{"formula": "F-covered Al(111) at a coverage of 3.6 F atoms/nm², starting from the clean surface", "case": "0.83 nm² supercell", "xc": "r2SCAN+rVV10", "remark": "a rebuilt layer, which a real surface needn't reach; from a provisional projection", "mean Al–Al back-bond ICOHP before modification (intact bonds, lifted surface Al bonded to 3 added F) [eV]": -2.21, "ICOHP_avg of the unbroken back bonds to Al following modification (raised surface Al bearing 3 added F) [eV]": -2.54}